Calculations on Sr2FeO3 (space group Immm) with GGA-PBEsol yield a formation energy per atom of -2.29 eV atom⁻¹.
With MACE-MPA-0 (machine-learned potential), we obtain for Hf5S (space group C2/m) a formation energy per atom of -0.29 eV atom⁻¹.
Calculations on SrAuIn2Ge (space group I4mm) with optB88-vdW (remark: doubtful: it includes the strain energy of another functional's geometry) yield a formation energy per atom of -0.47 eV atom⁻¹.
Calculations on HfTiC2 (space group Pmmn) with HSE (remark: doubtful: it includes the strain energy of another functional's geometry) yield a formation energy per atom of -0.98 eV atom⁻¹.
With N12, we obtain for ZnCd3SeTe3 (space group R3m) a formation energy per atom of -0.38 eV atom⁻¹.
Calculations on EuMn2P2 (space group P-3m1) with r²SCAN yield a formation energy per atom of -0.85 eV atom⁻¹.
With TM, we obtain for chalcopyrite CdSnSb2 (remark: doubtful: it includes the strain energy of another functional's geometry) a formation energy per atom of 0.05 eV atom⁻¹.
Calculations on Ba4AuGa (space group P4/mmm) with SG4 yield a formation energy per atom of -0.34 eV atom⁻¹.
With LDA, we obtain for Li2Ba2PAs (space group P-6m2) a formation energy per atom of -0.99 eV atom⁻¹.
With AM05, we obtain for LaAlSe2 (space group Pmn2_1) a formation energy per atom of -1.32 eV atom⁻¹.
Calculations on NaCa4B3N6 (space group Im-3m) with SG4 yield a formation energy per atom of -1.04 eV atom⁻¹.
With GGA-PBEsol, we obtain for InAl3AsSb3 (space group P3m1) a formation energy per atom of -0.13 eV atom⁻¹.